Simulation summary

orthorhombic zirconium nickel silicide (Zr2NiSi3) in Fmmm, Ta_Zr (next to 2 Ni and 10 Si), 1 out of 8 / r²SCAN+SOC / density of states N(E) averaged over approximately E_F ± 0.4 eV: 0.274 states/eV per atom
monoclinic nickel palladium silicide (NiPd2Si4) in C2/m / revTPSS / density of states N(E) averaged over approximately E_F ± 0.4 eV: 0.315 states/eV per atom
tetragonal La-Ni-Zn compound La2Ni3Zn5 in P-4m2, neutral Va_Ni (4-fold site), 30 atoms/cell / r²SCAN+rVV10 / density of states N(E) averaged over approximately E_F ± 0.4 eV: 0.567 states/eV per atom
tetragonal Mn-Fe-Ni compound MnFe4Ni15 in P4/mmm, Mo_Fe (site 1 of 2), 25% Mo doping / HSE06 / density of states N(E) averaged over approximately E_F ± 0.4 eV: 0.209 states/eV per atom / spin polarization near the Fermi level: 38.28 % / net spin magnetisation per cell: 27.83 μ_B / largest single-site spin moment (m_max): 3.991 μ_B